| Crystal | Symmetry | System | Functional | Remark | Result |
|---|---|---|---|---|---|
| Nb1 O12 Ti5 | C2/m, no. 12 | - | r²SCAN | - | shear modulus 112 GPa; Young's modulus 288 GPa |
| Ho2 Ni1 Si3 | Fmmm, no. 69 | - | r2SCAN with the RPA's correction | - | mean energy of a set of vacancies with the RPA's correction 2.35 eV |
| CdCN2 (cadmium cyanamide) | R-3m, no. 166 | (01-12) facet | r2SCAN+rVV10 | - | surface energy 0.56 J/m² |
| As2 Nd1 Pd2 | I4/mmm, no. 139 | - | r²SCAN | 4f moments left out | net magnetic moment 0.00 μB per atom |
| Ag2 Mg1 S4 Si1 | I-42m, no. 121 | - | HSE06+D3 | - | net magnetic moment 0.00 μB per atom |
| Pd9Te4 | P21/c | (10-1) surface, slab: large | RPBE | - | adsorption energy of OOH by RPBE 4.12 eV |
| Cu8 O24 Sc1 Sr15 | C2, no. 5 | - | r2SCAN+U | - | net magnetic moment 0.02 μB per atom |
| NaCl-type tin monoselenide | - | neutral selenium vacancy (V_Se), Se-rich | r2SCAN+rVV10 | - | formation energy 2.14 eV |
| Ag2BeSnTe4 | I-4 | neutral Te vacancy, Te-rich | r2SCAN+rVV10 | - | formation energy 1.74 eV |
| Nb1 O8 Sr6 | Fm-3m, no. 225 | - | HSE | - | largest atomic moment 0.45 μB; magnetisation 0.00 T; lead of parallel spins over the best other order -4 meV per magnetic atom |
| Mn4 P2 Sc1 | P4_2/mnm, no. 136 | - | r²SCAN | - | surface energy of the lowest termination of the easiest face 1.18 J/m²; work function of the lowest termination of the easiest face 4.00 eV |
| As16 Ru1 Sb16 Sn15 Zn16 | P1, no. 1 | - | r2SCAN+rVV10 | - | shear modulus 31 GPa; Young's modulus 78 GPa |
| Ba4Cr2WMoO12 | R-3m | - | r²SCAN | the magnetic order is undecided | largest atomic moment 2.23 μB; magnetisation 0.18 T; size of the spin polarisation at Fermi level 100 % |
| Mg2TiO4 | P4122 | - | HSE | - | volume 10.7 Å³ per atom |
| Gd1 Tl2 | Cmmm, no. 65 | - | r²SCAN | - | bulk modulus 54 GPa |
| Zr18H | R-3m | - | r²SCAN | - | density 6.43 g/cm³; cohesive energy 5.53 eV/atom; states at Fermi level 0.907 per eV per atom |